First-principles data

otherwise clean Si(001)-2×1 with an in-plane strain of −3.0%, reaction SiH2* → SiH* + H* (decomposition of an adsorbed fragment; the group's H moves to a surface Si atom that is two bonds from its site) bridging the two atoms of one dimer (Si and Si), in-plane supercell area 2.22 nm² by r2SCAN+rVV10 (remark: the path was followed in a higher electronic state) => H-Si internuclear distance across the new bond in the optimized product structure 1.49 Å
asymmetric 50.1° grain boundary (2 -3 0)/(-2 8 -7) (Σ39) in fcc Al by r²SCAN (remark: a lower structure may exist) => Vxs/A 0.36 Å, minimum Al–Al separation 2.60 Å
clean Rh(111), surface Rh atom (bonded to 9 Rh, and to S of the adsorbate; level with the adsorbate-free surface's top heavy atom) beside reacted SF6 (split into F3S (on Rh) and 3 × F (on Rh)), θ = 1.01 nm⁻² by RPBE ΔSCF on r2SCAN+rVV10 geometries (remark: its lab check passed, but had no case like this; other products may be lower) => Rh 3d5/2 core-level binding energy (CLBE, Fermi-level reference, aligned to one measured peak) 306.70 eV, ΔEB(Rh 3d5/2) relative to the substrate line -0.52 eV
W(110) with adsorbed CH2CH2OH by rev-vdW-DF2 => net QTAIM charge on the adsorbate -0.48 e, work function shift on adsorption at 1 adsorbate per 1.14 nm² -0.84 eV, highest harmonic vibrational frequency of the adsorbate 3574 1/cm
amorphous multicomponent oxide with In, Ga and Zn cations in a mole ratio of 3:2:1, O atom (bonded to 1 In, 1 Ga and 1 Zn; 3.03 Å from the defect) at interstitial H (charge -1; as H on metal; nearest metals In at 1.7 Å, In at 2.0 Å, Ga at 2.6 Å, Ga at 2.7 Å and Ga at 3.5 Å) by r²SCAN (remark: not checked against measurements; a learned potential made the glass; usually not the lowest form at this charge; without the cell's charged background, about 0.2 eV higher per unit of positive charge; with the core hole its sign may differ) => O 1s XPS binding energy shift (initial-state approximation) referenced to the mean of all O sites in the defect-free film -0.83 eV, initial-state O 1s core-level shift (CLS) from the same atom's binding energy in the pristine structure 0.05 eV
4H-SiC(0001), with one OH on each top Si atom, ordered monolayer of the silanetriol C8H20O3Si (O-H* + R-Si(OH)3 → O-Si(OH)2R* + H2O, R = octyl), 4.88 × 10¹⁴ molecules/cm², 2 per cell by rev-vdW-DF2 (remark: not checked against measurements; on the hexagonally stacked one of this polytype's two terraces; the silanes aren't cross-linked) => ΔE_rxn per molecule (vs uncoated surface + gas, negative if favourable) -0.43 eV, SAM formation energy per area vs the unfunctionalized surface and gas-phase precursor (favorable when negative) -2.1 eV/nm²
N on O's site in amorphous In-Ga-Zn oxide (In:Ga:Zn = 10:1:1), at an O site originally bonded to Zn at 1.97 Å, In at 2.13 Å, Ga at 2.15 Å, In at 2.21 Å by HISS (remark: a learned potential made the glass; not checked against measurements, and a related check on crystals missed; one site in one model) => (+/−) CTL below the CBM 0.69 eV, (+/−) CTL above the VBM 2.31 eV
Au_2 on clean β-Mo2N(001), lowest in energy among the heaped or upright isomers by GGA-PBEsol => shortest Au-Au distance in the cluster 2.52 Å, shortest distance to a surface Mo atom 2.77 Å, Q_Bader of the cluster -0.73 e, total Hirshfeld spin moment of the cluster 0.0 Bohr magnetons, E_adh, frozen free-cluster reference (positive = bound) 3.55 eV